ZnBeSi2N4 (I-4) by r²SCAN -> density 4.17 g/cm³, energy relative to competing phases 51 meV per atom, cohesion energy 5.34 eV per atom
lanthanum nickel gallium silicide (La2NiGaSi2) (Pmm2) by r²SCAN -> density 5.89 g/cm³, energy relative to competing phases 18 meV per atom, cohesion energy 4.93 eV per atom, N(EF) 0.52 per eV per atom
zinc-blende CdSe (F-43m) by r2SCAN+rVV10 -> density 5.60 g/cm³, energy relative to competing phases -376 meV per atom, cohesion energy 2.74 eV per atom [experimental value: density = 5.655 g/cm³ (zincblende, 300 K); CdSe (P63mc): cohesive energy = 484 kJ/mol, or 2.51 eV per atom (heats of formation)]
CuGeAsS (R3m) by r²SCAN -> density 5.04 g/cm³, energy relative to competing phases -18 meV per atom, cohesion energy 3.66 eV per atom
iron gallium oxide (Fe4Ga2O9) (Cc) by r2SCAN+U -> density 5.61 g/cm³, energy relative to competing phases 25 meV per atom
intermetallic Fe6CoAl (P4/mmm) by r²SCAN -> density 7.37 g/cm³, energy relative to competing phases 23 meV per atom, cohesion energy 4.68 eV per atom, N(EF) 0.39 per eV per atom
erbium titanium antimonide (ErTiSb) (I4/mmm) by r²SCAN -> density 8.03 g/cm³, energy relative to competing phases 36 meV per atom, N(EF) 0.58 per eV per atom
intermetallic HoPd2Al3 (P6/mmm) by r²SCAN -> density 7.35 g/cm³, energy relative to competing phases -29 meV per atom, N(EF) 0.37 per eV per atom
scandium tantalum nitride (Sc3TaN4) (P63/mmc) by r²SCAN -> density 7.02 g/cm³, energy relative to competing phases 6 meV per atom, cohesion energy 6.92 eV per atom, N(EF) 0.06 per eV per atom
lanthanum indium oxide (La3InO6) (Cmc21) by r2SCAN+rVV10 -> density 6.40 g/cm³, energy relative to competing phases 42 meV per atom, cohesion energy 6.50 eV per atom
Mg4ReIn8Sn3As16 (I-4m2) by r2SCAN+rVV10 -> density 5.23 g/cm³, energy relative to competing phases 83 meV per atom, cohesion energy 3.29 eV per atom
intermetallic Hf2RhIn (P4/mmm) by r²SCAN -> density 12.40 g/cm³, energy relative to competing phases 107 meV per atom, cohesion energy 5.69 eV per atom, N(EF) 0.81 per eV per atom